Calculated properties

crystal & space group & case & method & result \\
\hline
Mg2HfO4 & C2/m & - & r2SCAN & strong-absorption edge at α = 10 × 10⁴ cm⁻¹ 5.744 eV; R(589 nm) 8.443 %; n(589 nm) 1.819; extinction coefficient k at 589 nm 0.000; n(193 nm) 2.471; extinction coefficient k at 193 nm 0.355 \\
B4P2BiSb & P3m1, no. 156 & - & HLE17 & strong-absorption edge at α = 10 × 10⁴ cm⁻¹ 2.771 eV; R(589 nm) 30.65 %; n(589 nm) 3.473; extinction coefficient k at 589 nm 0.155; n(193 nm) 1.884; extinction coefficient k at 193 nm 3.256 \\
ordered ZnSe0.2Te0.8 & I-4, no. 82 & - & HSE06 & strong-absorption edge at α = 10 × 10⁴ cm⁻¹ 3.315 eV; R(589 nm) 23.35 %; n(589 nm) 2.870; extinction coefficient k at 589 nm 0.007; n(193 nm) 1.740; extinction coefficient k at 193 nm 2.199 \\
Mg2PbZnTe4 & Pm, no. 6 & ε_[100] = +0.5%, uniaxial & r2SCAN & strong-absorption edge at α = 10 × 10⁴ cm⁻¹ 2.246 eV; R(589 nm) 30.89 %; n(589 nm) 3.475; extinction coefficient k at 589 nm 0.298; n(193 nm) 1.516; extinction coefficient k at 193 nm 2.162 \\
LaHfSbO6 & P312 & -0.5% biaxial strain in the (11-20) plane & PBEsol & strong-absorption edge at α = 10 × 10⁴ cm⁻¹ 4.274 eV; R(589 nm) 13.18 %; n(589 nm) 2.140; extinction coefficient k at 589 nm 0.000; n(193 nm) 2.649; extinction coefficient k at 193 nm 0.706 \\
MgZnIn4O8 & Amm2 & - & PBEsol & strong-absorption edge at α = 10 × 10⁴ cm⁻¹ 2.839 eV; R(589 nm) 17.59 %; n(589 nm) 2.422; extinction coefficient k at 589 nm 0.214; n(193 nm) 2.356; extinction coefficient k at 193 nm 1.070 \\
Fr2PtF6 & Fm-3m, no. 225 & in the Fr2NiF6 lattice & PBEsol & strong-absorption edge at α = 10 × 10⁴ cm⁻¹ 5.081 eV; R(589 nm) 7.305 %; n(589 nm) 1.741; extinction coefficient k at 589 nm 0.000; n(193 nm) 3.063; extinction coefficient k at 193 nm 1.728 \\
CdTiO3 & Pnma, no. 62 & ε_[001] = +1.6%, uniaxial & evGW0@r²SCAN & strong-absorption edge at α = 10 × 10⁴ cm⁻¹ 4.192 eV; R(589 nm) 17.09 %; n(589 nm) 2.409; extinction coefficient k at 589 nm 0.000; n(193 nm) 1.670; extinction coefficient k at 193 nm 1.327 \\
AuGa2PSe2 & I-4m2, no. 119 & - & r2SCAN & strong-absorption edge at α = 10 × 10⁴ cm⁻¹ 1.477 eV; R(589 nm) 29.55 %; n(589 nm) 3.237; n(193 nm) 2.336; extinction coefficient k at 193 nm 2.146 \\
BeHg2Te3 & Cmc2_1, no. 36 & - & mBJ & strong-absorption edge at α = 10 × 10⁴ cm⁻¹ 2.116 eV; R(589 nm) 35.31 %; n(589 nm) 3.873; extinction coefficient k at 589 nm 0.449; n(193 nm) 1.620; extinction coefficient k at 193 nm 2.290 \\
Y3AsS3 & Cm, no. 8 & in the In3AsS3 lattice & evGW0@r²SCAN & strong-absorption edge at α = 10 × 10⁴ cm⁻¹ 3.180 eV; R(589 nm) 18.84 %; n(589 nm) 2.534; extinction coefficient k at 589 nm 0.000; n(193 nm) 2.090; extinction coefficient k at 193 nm 1.687 \\
Ag4Hf2Se5S & Pm, no. 6 & - & PBEsol & strong-absorption edge at α = 10 × 10⁴ cm⁻¹ 1.608 eV; R(589 nm) 35.80 %; n(589 nm) 3.651; extinction coefficient k at 589 nm 1.057; n(193 nm) 1.844; extinction coefficient k at 193 nm 1.626 \\